{"formula": "monoclinic perovskite BiO3Sc", "case": "Cl_i", "xc": "the study of a defect (r2SCAN, against HSE06's band edges)", "formation energy of the defect with the Fermi level at mid-gap, under growth conditions that favour it [eV]": 3.06, "E_f(Cl_i) at E_F = E_VBM + E_g/2 with μ_Cl at its elemental value [eV]": 1.32}
{"formula": "GeS2", "sg": "I-42d", "case": "F_i", "xc": "the study of a defect (r2SCAN, against HSE06's band edges)", "formation energy of the defect with the Fermi level at mid-gap, under growth conditions that favour it [eV]": 1.32, "ΔE_f of the interstitial (E_F at mid-gap, μ of the pure element) [eV]": -1.54}
{"formula": "AsMgPSn", "sg": "I2_12_12_1", "case": "Zn_i", "xc": "the study of a defect (r2SCAN+rVV10, against HSE06's band edges)", "formation energy of the defect with the Fermi level at mid-gap, under growth conditions that favour it [eV]": 1.89, "ΔE_f of the interstitial (E_F at mid-gap, μ of the pure element) [eV]": 1.23}
{"formula": "Ba6Ge2O", "sg": "P21/c", "case": "interstitial Mg", "xc": "the study of a defect (r2SCAN, against HSE06's band edges)", "formation energy of the defect with the Fermi level at mid-gap, under growth conditions that favour it [eV]": 1.30, "ΔE_f of the interstitial (E_F at mid-gap, μ of the pure element) [eV]": 1.01}
{"formula": "Sb2Te3", "sg": "R-3m", "case": "Mg on Sb's site", "xc": "the study of a defect (r2SCAN+rVV10, against HSE06's band edges)", "formation energy of the defect with the Fermi level at mid-gap, under growth conditions that favour it [eV]": -0.20, "defect formation energy at mid-gap on the lowest-energy site under the most favorable growth conditions [eV]": -0.20}
{"formula": "calciotantite (CaO11Ta4)", "case": "Cu_i", "xc": "the study of a defect (r2SCAN, against HSE06's band edges)", "formation energy of the defect with the Fermi level at mid-gap, under growth conditions that favour it [eV]": 0.89, "ΔE_f of the interstitial (E_F at mid-gap, μ of the pure element) [eV]": 0.89}
{"formula": "GeMg2P4Sn", "sg": "I-4", "case": "Ti_Sn", "xc": "the study of a defect (r2SCAN, against HSE06's band edges)", "formation energy of the defect with the Fermi level at mid-gap, under growth conditions that favour it [eV]": 1.50, "defect formation energy at mid-gap on the lowest-energy site under the most favorable growth conditions [eV]": 1.50}
{"formula": "AlO6Y3", "sg": "Cmc2_1", "case": "F_i", "xc": "the study of a defect (r2SCAN, against HSE06's band edges)", "formation energy of the defect with the Fermi level at mid-gap, under growth conditions that favour it [eV]": 0.51, "ΔE_f of the interstitial (E_F at mid-gap, μ of the pure element) [eV]": -2.99}